First-principles data

Mn/Cu(100) (single adatom, 3% biaxial tensile strain) was studied in r²SCAN+rVV10, where its shortest interatomic distance to Cu at the equilibrium adsorption site (lowest in energy) equals 2.50 angstrom, its zad − z_top(clean) at the lowest-energy site equals 1.68 angstrom, its Bader charge in the ground-state adsorption site equals 0.53 e and its unsigned Hirshfeld spin moment of the adatom in its ground-state adsorption site equals 4.74 Bohr magnetons.